Task: estimate the r2SCAN+rVV10 result for ZrO2 (polar orthorhombic Pca2₁) doped with Al on 6.25% of the cation sublattice and charge-balanced by vacancies on 1.56% of O sites ((111) film at +1% biaxial strain, one quasi-random Zr30Al2O63 cell, uniform polarization reversal through the tetragonal structure) (remark: not checked against measurements; the reversed state isn't stable).
Answer: barrier to reach the tetragonal phase 14.0 meV per formula unit

Task: estimate the r2SCAN+rVV10 result for La–Al co-doped polar o-phase ZrO2 (Pca2_1) with La on 6.25% and Al on 6.25% of cation sites, compensated by vacancies on 3.12% of O sites (stress-free, one quasi-random Zr28La2Al2O62 cell, uniform polarization reversal through the tetragonal structure) (remark: not checked against measurements; the polar phase is strongly distorted; the reversed state isn't stable).
Answer: barrier to reach the tetragonal phase 0.8 meV per formula unit

Q: What does HSE06 on r2SCAN+rVV10 geometries give for Hf0.5Zr0.5O2 (polar orthorhombic Pca2₁) doped with Al on 12.5% of the cation sublattice and charge-balanced by vacancies on 3.12% of O sites (stress-free, one quasi-random Hf14Zr14Al4O62 cell, uniform polarization reversal through the tetragonal structure) (remark: not checked against measurements; the polar phase is strongly distorted; a more distorted form of the stress-free polar phase is lower; the tetragonal structure is distorted; the reversed state isn't stable)?
A: The barrier to reach the tetragonal phase is 2.0 meV per formula unit.

Q: What does HSE06 on r2SCAN+rVV10 geometries give for polar orthorhombic (Pca21) ZrO2 with Gd on 12.5% of the cation sites, Ge on 6.25% of the cation sites and compensating vacancies on 3.12% of the O sites (stress-free, one quasi-random Zr26Gd4Ge2O62 cell, uniform polarization reversal through the tetragonal structure) (remark: not checked against measurements; the polar phase is strongly distorted; the tetragonal structure is distorted; the reversed state isn't stable)?
A: The barrier to reach the tetragonal phase is 10.7 meV per formula unit.

Task: estimate the HSE06 on r2SCAN+rVV10 geometries result for ZrO2 (polar orthorhombic Pca2₁) doped with Sr on 3.12% of the cation sublattice and charge-balanced by vacancies on 1.56% of O sites ((111) film at -3% biaxial strain, one quasi-random Zr31SrO63 cell, uniform polarization reversal through the tetragonal structure) (remark: not checked against measurements; the tetragonal structure is distorted; the reversed state isn't stable).
Answer: barrier to reach the tetragonal phase 20.7 meV per formula unit

Q: What does HSE06 on r2SCAN+rVV10 geometries give for polar orthorhombic (Pca21) ZrO2 with Si on 6.25% of the cation sites ((111) film at 0% biaxial strain, one quasi-random Zr30Si2O64 cell, uniform polarization reversal through the tetragonal structure) (remark: not checked against measurements; the reversed state isn't stable)?
A: The barrier to reach the tetragonal phase is 7.2 meV per formula unit.

Q: What does HSE06 on r2SCAN+rVV10 geometries give for Hf0.5Zr0.5O2 (polar orthorhombic Pca2₁) doped with Gd on 12.5% of the cation sublattice and charge-balanced by vacancies on 3.12% of O sites (stress-free, one quasi-random Hf14Zr14Gd4O62 cell, uniform polarization reversal through the tetragonal structure) (remark: not checked against measurements; the tetragonal structure is distorted; the reversed state isn't stable)?
A: The barrier to reach the tetragonal phase is 25.0 meV per formula unit.

Task: estimate the r2SCAN+rVV10 result for Gd–Ce co-doped polar o-phase Hf0.5Zr0.5O2 (Pca2_1) with Gd on 12.5% and Ce on 6.25% of cation sites, compensated by vacancies on 3.12% of O sites (stress-free, one quasi-random Hf13Zr13Gd4Ce2O62 cell, uniform polarization reversal through the tetragonal structure) (remark: not checked against measurements; the polar phase is strongly distorted; a more distorted form of the stress-free polar phase is lower; the reversed state isn't stable).
Answer: barrier to reach the tetragonal phase 6.3 meV per formula unit

Task: estimate the r2SCAN+rVV10 result for ZrO2 (polar orthorhombic Pca2₁) doped with Mg on 3.12% of the cation sublattice and charge-balanced by vacancies on 1.56% of O sites ((111) film at +3% biaxial strain, one quasi-random Zr31MgO63 cell, uniform polarization reversal through the tetragonal structure) (remark: not checked against measurements; the polar phase is strongly distorted; the tetragonal structure is distorted; the reversed state isn't stable).
Answer: barrier to reach the tetragonal phase 12.5 meV per formula unit

Q: What does r2SCAN+rVV10 give for the polar Pca2₁ phase of ZrO2 doped with N on 6.25% of anion sites and compensated by vacancies on 3.12% of O sites (stress-free, Zr32O58N4 cell, uniform polarization reversal through the tetragonal structure) (remark: not checked against measurements; the polar phase is strongly distorted; a more distorted form of the stress-free polar phase is lower; the reversed state isn't stable)?
A: The barrier to reach the tetragonal phase is 11.1 meV per formula unit.